DFT results

ordered In0.5Ga0.5Se in P63mc, hexagonal by PBE0@PBE -> computed minimum vertical band gap 1.765 eV
TiSiO4 in Pmn21, on the lattice of SnSiO4 by SCAN -> computed minimum vertical band gap 2.077 eV
SnPtS3Se in P3m1, trigonal, +1.6% biaxial strain in the (0001) plane by HSE06@PBE -> computed minimum vertical band gap 1.731 eV
gallium(II) sulfide, freestanding sheet, -0.75% uniaxial strain in its plane, at right angles to a shortest lattice vector by HSE06@PBE -> computed minimum vertical band gap 3.939 eV